{"compound": "Cs3RbBa4As2Sb2", "space_group": "I4mm", "method": "vdW-DF3-opt2", "remark": "doubtful: it includes the strain energy of another functional's geometry", "E_mix (ref. Cs₂Ba₂AsSb and Rb₂Ba₂AsSb, both P4mm) [meV per atom]": 0.222}
{"compound": "tetragonal Ba₂RbCsAsSb", "space_group": "P4mm", "method": "PET-OMat-S (machine-learned potential)", "E_mix (ref. Cs₂Ba₂AsSb and Rb₂Ba₂AsSb, both P4mm) [meV per atom]": -0.925}